amorphous Al2O3 film surface with an areal OH density of 7.2/nm², reaction [C6H5N]H* + InCp → [C6H5N]In* + CpH (InCp = (cyclopentadienyl)indium) at a full inhibitor layer of aniline (bound by aniline + OH* → C6H6N* + H2O; 4.5 per nm²), 1.11 nm² supercell, gas pressure 10 Pa | transition-state theory on rev-vdW-DF2//r2SCAN+rVV10 (remark: not checked against measurements; from a constrained structure, not a true saddle; one patch of a glass that a learned potential made; the slab has a lower form; with estimated vibrations) | log10 of the surface reaction rate constant relative to the adsorbed state, k in s⁻¹, T = 250 °C -23.5
amorphous HfO2 film surface with an areal OH density of 6.7/nm², reaction HfCl4 → HfCl3* + Cl* at a full inhibitor layer of benzoic acid (bound by PhCOOH + OH* → C7H5O2* + H2O; 5.0 per nm²), less one molecule per cell,, 1.19 nm² supercell, gas pressure 10 Pa | transition-state theory on ωB97M-V//r2SCAN+rVV10 (remark: not checked against measurements; from a constrained structure, not a true saddle; one patch of a glass that a learned potential made; the top may be a constrained point on the way into the layer; with estimated vibrations) | log10 of the surface reaction rate constant relative to the adsorbed state, k in s⁻¹, T = 250 °C 7.1